Calculated properties

zinc-blende GaP, phosphorus interstitial, most favourable atomic arrangement for each defect charge; DD-r²SCAN (remark: not checked against measurements); relaxation volume (charge 0) 22.1 Å³; slope of the formation energy with tensile biaxial strain in the (001) plane (charge 0, minimum over orientations) -154 meV/%; slope of the formation energy with tensile biaxial strain in the (001) plane (charge 0, maximum over orientations) -123 meV/%; slope of the formation energy with tensile strain under uniaxial stress along [110] (charge 0, minimum over orientations) -126 meV/%; slope of the formation energy with tensile strain under uniaxial stress along [110] (charge 0, maximum over orientations) 5 meV/%
cubic BN [F-43m], Sb replacing N at the coherent twin interface with (111) twin plane, rotation twin, q = 0; PBEsol on r²SCAN geometries (remark: not checked against measurements); segregation energy (on the site nearest the fault plane, negative if bound) -0.308 eV
Ga DB (As_2O back-bonded) near Al$_{2}$O$_{3}$/GaAs(001) with Ga termination, depth 0.7 Å in GaAs from interface 1, upper cation-terminated GaAs(001)/Al$_{2}$O$_{3}$ interface; HSE06 (remark: one site in one model; this method failed its lab check on Si and SiC); transition level above valence band of GaAs (+1/-1) 1.13 eV; transition level below conduction band of GaAs (+1/-1) 0.12 eV; transition level above valence band of amorphous Al2O3 (+1/-1) 3.89 eV; transition level below conduction band of amorphous Al2O3 (+1/-1) 1.55 eV
Ru(0001) with 1.0 F/nm² on the terrace, etch step *RuF4 + *F → RuF5(g) (the Ru is an adatom, and takes F from the terrace), in-plane supercell area: 1.01 nm2; RPBE//r²SCAN+rVV10 (remark: not checked against measurements; other bonds change too); reverse barrier (from the adsorbed products) 0.85 eV
gas-phase reaction BH2(vinyl) → BH2 + vinyl; r²SCAN-D4//PBE0-D3(BJ) (remark: not checked against measurements); bond dissociation enthalpy at 298 K 461.4 kJ/mol
orthorhombic Sc$_{3}$P [Pnma], relaxed using the r2SCAN functional, c the shortest axis and b the longest; r2SCAN; ballistic conductance per area (across the (001) plane) 0.102 ×10¹⁵ S/m²; ballistic conductance per area (across the (100) plane) 0.111 ×10¹⁵ S/m²; ballistic conductance per area (across the (010) plane) 0.153 ×10¹⁵ S/m²; ballistic conductance per area (across the (110) plane) 0.130 ×10¹⁵ S/m²; ballistic conductance per area (across the (101) plane) 0.109 ×10¹⁵ S/m²; ballistic conductance per area (across the (011) plane) 0.125 ×10¹⁵ S/m²
tetragonal WSi$_{2}$ [I4/mmm], cobalt diffusing by the vacancy mechanism, replacing tungsten, with a tungsten-site vacancy as its partner; r2SCAN (remark: this method missed its lab check; may not be converged with the cell's size; an upper bound); activation energy of diffusion at a fixed vacancy concentration 6.68 eV
Cu(111) (clean surface), Mo atom (in Cl3MoO; bonded to O and 3 Cl, and to 3 Cu of the surface) of reacted MoOCl4 (split into Cl3MoO (on Cu) and Cl (on Cu)), areal coverage of 1.14 per square nanometer; RPBE ΔSCF on r²SCAN+rVV10 geometries (remark: its lab check passed, but had no case like this; its calibration, in a metal, may not carry over; other products may be lower; less sure for a transition metal in a compound); core-level Mo 3d5/2 binding energy (from the Fermi level, calibrated to one measured line) 228.92 eV
gaseous tris(methylcyclopentadienyl)yttrium (Y(MeCp)3), C atom (bonded to H, 2 C and Y; C-C 1.41 to 1.42 Å, C-Y 2.65 Å; one of 6 alike), isolated molecular species; r²SCAN ΔSCF on r²SCAN+rVV10 geometries (remark: its lab check passed, but lacked some of these elements); core-level C 1s binding energy (from the vacuum level, calibrated to one measured line) 289.42 eV; core-level C 1s binding-energy shift (relative to C bonded to 4 H in gaseous CH4) -1.42 eV; initial-state part of the C 1s shift (relative to C bonded to 4 H in gaseous CH4) 0.37 eV; final-state (screening) part of the C 1s shift (relative to C bonded to 4 H in gaseous CH4) -1.79 eV
elementary step SiCl$_{2}$I* → SiCl$_{2}$* + I* at the Co/Si-terminated (100) surface of CoSi; RPBE//rev-vdW-DF2 (remark: the top lies below the separated reactants or products); activation barrier from the adsorbed reactant 0.08 eV
O vacancy occupied by two H in amorphous In-Ga oxide with In:Ga = 1:2, site-averaged; DD-PBE0 (remark: a learned potential made the glass; not checked against measurements; a larger cell would probably lower r2SCAN's barrier at some sites); lowest single-hop barrier (charge 0, from two H on metals to H2) 1.99 eV; lowest single-hop barrier (charge 0, from two H on metals to one H on metal and a hydroxyl) 1.35 eV
hafnon (HfSiO$_{4}$), interstitial hydrogen next to fluorine on the oxygen site, charge 0, C1 symmetry, local vibrational mode: the 2nd highest of 4, a bend or wag of H across its bond to Si; RPBE at r²SCAN's lattice; harmonic wavenumber (96-site cell, one k-point) 1350 cm-1
Si(100)-p(2×2) (clean, buckled dimers), Ta atom (in C8H24N4Ta; bonded to 4 N, and to Si of the surface) of reacted Ta(NMe2)5 (split into C6H18N3Ta (on Si) and 2 × C2H6N (on Si)), areal coverage of 0.85 per square nanometer; r²SCAN ΔSCF on r²SCAN+rVV10 geometries (remark: not checked against measurements; other products may be lower; less sure, as electrons probably drifted into a level that the hole pulls down; less sure for a transition metal in a compound); core-level Ta 4f7/2 binding-energy shift (relative to Ta bonded to 5 N in gaseous Ta(NMe2)5) 0.80 eV; final-state (screening) part of the Ta 4f7/2 shift (relative to Ta bonded to 5 N in gaseous Ta(NMe2)5) -1.77 eV
missing O atom with S added, near the boundary of amorphous HfO$_{2}$ on amorphous In$_{2}$O$_{3}$, distance from interface 1 into the amorphous In$_{2}$O$_{3}$: 0.6 Å; HSE06 (remark: one site in one model; shallow levels aren't counted; the passivant doesn't stay bonded at the defect; includes a wider rearrangement of the stack); stable charge with the Fermi level at the VBM of amorphous In2O3 4 e; stable charge with the Fermi level at the CBM of amorphous In2O3 0.00 e
Si-O bond breaking by H$_{3}$PO$_{4}$(aq) in SiO$_{2}$ modeled as a Si(OSiH$_{3}$)$_{3}$-OSiH$_{3}$ cluster, 1 M etchant, 3 more waters treated explicitly, associative channel; LC-ωPBE-D3(BJ)/SMD//B3LYP-D4 (remark: this method missed its lab check); Gibbs energy of the reactant complex relative to the separated reactants (25 °C) 29.8 kJ/mol; Gibbs energy of the first intermediate relative to the separated reactants (adduct, 25 °C) 63.1 kJ/mol; Gibbs energy of the second transition state relative to the separated reactants (H transfer, 25 °C) 70.2 kJ/mol; Gibbs energy of the second intermediate relative to the separated reactants (adduct, 25 °C) 72.0 kJ/mol; Gibbs energy of the product complex relative to the separated reactants (25 °C) 33.7 kJ/mol
an isolated pair of neutral Li and Mo atoms, lowest electronic state found; scalar-relativistic r²SCAN; highest occupied orbital energy (2.4 Å apart) -3.51 eV
(111) SrTiO$_{3}$/LaScO$_{3}$ perovskite SL, m = 2 and n = 2 cation layers, stress σ = 0, P1; r²SCAN+rVV10 (remark: not checked against measurements); mean bond length of Sc 2.075 Å; shortest bond of Sc 2.035 Å; effective coordination number of Sc 6; largest displacement of Sc from its ideal site 0.04 Å; largest displacement of O from its ideal site 0.54 Å
RhCl(PF3)2···HI precursor complex on the gas-phase protolysis pathway to RhI(PF3)2 + HCl, singlet state; ωB97X-D3(BJ); H-Cl distance (bond that the reaction forms) 2.73 Å; H-Cl Mayer bond order (bond that the reaction forms) 0.03
amorphous indium gallium zinc oxide with an atomic ratio of In:Ga:Zn = 3:1:1, O atom (neighbours Ga at 1.87 Å (which has 5 O), In at 2.18 Å (5 O), In at 2.25 Å (6 O), In at 2.30 Å (5 O)), defect-free, melt-quenched sample 3, broadened by 1 eV, energy scale aligned to the experimental peak of ZnO; LAK with a full core hole on r²SCAN geometries (remark: not checked against measurements; a learned potential made the glass); peak cross-section of the O K-edge absorption (1st of 3 peaks) 1.12 Mb; peak cross-section of the O K-edge absorption (2nd of 3 peaks) 0.90 Mb; peak cross-section of the O K-edge absorption (3rd of 3 peaks) 0.35 Mb
the gas-phase ion-pair formation e⁻ + InBr → In⁺ + Br⁻ + e⁻; CCSD(T)//ωB97X-D3(BJ) (remark: not checked against measurements); thermochemical threshold energy at 0 K 6.31 eV
V_O–NH complex near the a-SiO$_{2}$/a-InGaZnO$_{4}$ interface (model 2), distance from interface 1 into the amorphous InGaZnO$_{4}$: 3.2 Å; HISS (remark: one site in one model; the passivant doesn't stay bonded at the defect; includes a wider rearrangement of the stack; not checked against measurements); binding energy (positive if bound) relative to a free NH radical (charge +1 before and after) 4.10 eV
cuprite (Cu$_{2}$O), boron on the copper site; r²SCAN with HSE06 band edges (remark: such peaks were too low in GaN); emission peak if radiative (electron capture at charge +1) 0.81 eV
bimolecular gas-phase exchange HfF$_{4}$ + SiH$_{2}$Cl$_{2}$ → HfClF$_{3}$ + SiH$_{2}$ClF; transition-state theory with Eckart tunneling on ωB97M-V//ωB97X-D3(BJ) (remark: not checked against measurements); log10 of the rate constant in cm³ molecule⁻¹ s⁻¹ (100 °C, high-pressure limit) -18.0; log10 of the rate constant in cm³ molecule⁻¹ s⁻¹ (200 °C, high-pressure limit) -17.2; log10 of the rate constant in cm³ molecule⁻¹ s⁻¹ (300 °C, high-pressure limit) -16.7; log10 of the rate constant in cm³ molecule⁻¹ s⁻¹ (400 °C, high-pressure limit) -16.3
GaN [P63mc], cleavage on the (10-10) plane, wurtzite structure, cut between atomic planes 1.84 Å apart, with Ga and N outermost on both sides; r2SCAN; rigid separation energy (at a rigid opening of 0.15 Å) 0.203 J/m²; rigid separation energy (at a rigid opening of 0.3 Å) 0.659 J/m²; rigid separation energy (at a rigid opening of 0.45 Å) 1.203 J/m²; rigid separation energy (at a rigid opening of 0.6 Å) 1.756 J/m²; rigid separation energy (at a rigid opening of 0.8 Å) 2.431 J/m²; rigid separation energy (at a rigid opening of 1.05 Å) 3.123 J/m²
a Si dangling bond (backed by two Si and one Ge) near the interface of nitrided SiO2 on Si0.75Ge0.25(110) strained to Si, 0.6 Å into the Si0.75Ge0.25 from interface 1, total charge 0, reaction: Si• + H2 → Si-H + H; LC-ωPBE (remark: one path at one site in one model; the released atom ends up bonded, not free; an end point may not be fully relaxed; the path dips below its end; the same calculation in HSE06 missed its lab check); energy of the final state relative to the neutral dangling bond alone and H2 in the gas 0.70 eV
gas-phase ion-pair formation e⁻ + (SiMeCl2)2 → SiMeCl2⁺ + SiMeCl2⁻ + e⁻, parent molecule: 1,1,2,2-tetrachloro-1,2-dimethyldisilane; ωB97M-V//ωB97X-D3(BJ) (remark: not checked against measurements); thermochemical threshold energy at 0 K 8.29 eV
bixbyite In$_{2}$O$_{3}$, lanthanum on the indium site, substitutional on Wyckoff site 24d with 6 oxygen atoms around it at a mean 2.19 Å, each species in equilibrium with its pure element; r²SCAN with HSE06 band edges (remark: not checked against measurements); formation energy with Fermi level in mid gap -3.56 eV; most stable charge with Fermi level in mid gap 0.00 e
the gas-phase reaction CH3NCHC(CH2)OH → CH2CCHNCH2 + H2O; r²SCAN+rVV10//PBE0-D3(BJ) (remark: the same calculation in ωB97M-V missed its lab check on main-group barriers); activation enthalpy at 298 K (one step) 320.2 kJ/mol
dissociation of adsorbed CH$_{2}$NH into adsorbed CH$_{2}$ and NH on Si-terminated C49 TiSi$_{2}$(021) (lattice parameters a < c < b); optB88-vdW//rev-vdW-DF2 (remark: the same calculation in rev-vdW-DF2 missed its lab check); energy of the transition state relative to the gas-phase reactant -1.12 eV
reaction 9 CoSi2(s) + CoCp(CO)2(g) → 10 CoSi(s) + SiO2(s) + 7 SiC(s) + 5/2 H2(g); rev-vdW-DF2 (remark: this method missed its lab check, putting depositions too far uphill); electronic reaction energy -9.93 eV; reaction free energy with each gas at 1 bar (200 °C) -10.20 eV; reaction free energy with each gas at 1 bar (300 °C) -10.16 eV; reaction free energy with each gas at 1 bar (400 °C) -10.11 eV
gaseous Ru(CO)(PF3), name: carbonyl(trifluorophosphine)ruthenium; PBE0-D3(BJ)//ωB97X-D3(BJ) (remark: not checked against measurements; a ground state's spin is unsure); vertical ionization energy 7.57 eV; adiabatic ionization energy 7.28 eV; vertical electron affinity 1.11 eV; adiabatic electron affinity 1.64 eV
Ta(CH$_{3}$)$_{2}$NCl$_{2}$ adsorbed on (10-11)-oriented ε-TaN terminated by nitrogen atoms; rev-vdW-DF2 (remark: some starts fell apart, so it may be short-lived); net Bader charge on the adsorbate -1.39 e; work function change on adsorption (one adsorbate per 1.12 nm²) 0.59 eV; highest harmonic wavenumber of the adsorbate 3006 cm-1